DFT results

At the RPBE//rev-vdW-DF2 level, the reaction Rh(acac)3* → Rh(acac)2* + acac* on Rh(111) precovered with 3.8 CO per nm² (1.57 nm² cell, acac: acetylacetonate) (remark: DFT didn't follow the whole path; the clean surface's value is doubtful) shows a transition-state energy relative to that on the clean surface, both referenced to the gas phase of 0.48 eV.
According to RPBE//rev-vdW-DF2, the conversion of Ru(acac)2(CO)2* to co-adsorbed Ru(CH3C(O)CHC(CH2)O)(acac)(CO)2* and H* on Ru(0001) covered beforehand with 5.7 CO per nm² (1.59 nm² cell, acac: acetylacetonate) has a transition-state energy relative to that on the clean surface, both referenced to the gas phase of 1.49 eV.
According to rev-vdW-DF2, Al(CH3)3* → Al(CH3)2* + CH3* on N(CH3)2-precovered Mo(321) (3.6 N(CH3)2/nm²) (slab cell with a surface area of 1.11 nm²) (remark: this method missed its lab check on clean surfaces' barriers; the layer rearranges into a higher form than its reference, and a lower one may exist; the clean surface's value is doubtful) has a transition-state energy relative to that on the clean surface, both referenced to the gas phase of 1.88 eV.
According to r2SCAN+rVV10//rev-vdW-DF2, the reaction Ir(C2H4)2(acac)* → Ir(C2H4)(acac)* + C2H4* on Ir(111) precovered with 5.0 C2H5 per nm² (1.61 nm² cell, acac: acetylacetonate) (remark: the same calculation in rev-vdW-DF2 missed its lab check on clean surfaces' barriers; DFT didn't follow the whole path; it binds differently on the clean surface; the clean surface's value is doubtful) has a transition-state energy relative to that on the clean surface, both referenced to the gas phase of 3.55 eV.